Computed values

| formula | system | functional | remark | result |
|---|---|---|---|---|
| gas-phase dissociative electron attachment e⁻ + WO2Et2 → WO2Et + C2H5⁻ | - | B2GP-PLYP-D3(BJ)//ωB97X-D3(BJ) | not checked against measurements | thermochemical threshold at 0 K 3.62 eV |
| wurtzite-structure AlN containing 16.7 at.% magnesium and 16.7 at.% zirconium relative to total cations | (0001) film, -1% biaxial strain, one Al$_{32}$Mg$_{8}$Zr$_{8}$N$_{48}$ SQS | r2SCAN+rVV10 | - | mass per unit volume 3.746 g cm⁻³; effective polar phonon frequency (⊥ c) 607 cm⁻¹; effective polar phonon frequency parallel to c 505 cm⁻¹ |
| amorphous oxide with a metal composition of In:Ga:Zn = 5:1:3 | In atom (bonded to 6 O at 2.12 to 2.21 Å), non-defective cell, melt-quench realization 1 | LAK on r2SCAN geometries | such values missed their lab check, which had only other elements; a learned potential made the glass | C_Q (e²qQ/h) of ¹¹⁵In -166 MHz |
| Pca2₁ ZrO$_{2}$ with 6.25% Gd on cation sites, compensated by vacancies on 1.56% of O sites | (001) thin film, in-plane biaxial strain +1%, one Zr$_{30}$Gd$_{2}$O$_{63}$ quasirandom supercell, homogeneous ferroelectric switching along the polar/spacer layer-exchange path | PBEsol | not checked against measurements | transition-state energy for polarization switching, relative to the initial polar state 22.8 meV per formula unit; energy of the switched state referenced to the as-built state, dopants staying on the same sites 2.9 meV per formula unit; switched charge density along c divided by two (P$_{s}$) 44.9 μC cm⁻² |
| clean (110) surface of NiAl | N atom (bonded to 2 C and Si, and to Al of the surface; one of 2 alike) of intact adsorbed SiH(NMe2)3, adsorbate coverage of 1.08 per nm² | RPBE ΔSCF on r2SCAN+rVV10 geometries | not checked against measurements; at best metastable, as a reacted form is lower; the hole is probably overscreened in this small cell | work-function-corrected N 1s BE shift (adsorbate-free surface Φ added) relative to N coordinated to 2 C and one Si in tris(dimethylamino)silane (TDMAS) vapor 0.79 eV |
| reaction CH* → C* + H* on Mo/N-terminated β-Mo2N(001) | - | harmonic transition-state theory on optB88-vdW//rev-vdW-DF2 | the same calculation in rev-vdW-DF2 missed its lab check on barriers | decadic logarithm of the forward rate coefficient in s⁻¹ at 200 °C 7.8; decadic logarithm of the forward rate coefficient in s⁻¹ at 300 °C 8.7; decadic logarithm of the forward rate coefficient in s⁻¹ at 400 °C 9.3; base-10 logarithm of the per-site reverse rate constant in s⁻¹ at 300 °C and unit coverages 6.3 |
| reaction W(CO)$_{4}$(PF$_{3}$)(g) + e⁻ → W(CO)$_{3}$(PF$_{3}$)⁻(g) + CO(g) | - | PBE0-D3(BJ)//ωB97X-D3(BJ) | not checked against measurements | thermochemical threshold at 0 K -0.10 eV |
| gas-phase O-loss channel [SnO$_{2}$]⁺ → [SnO]⁺ + O | - | ωB97M-V//ωB97X-D3(BJ) | not checked against measurements; unsure, as CCSD(T) disagrees | energy change on dissociation at 0 K 0.93 eV |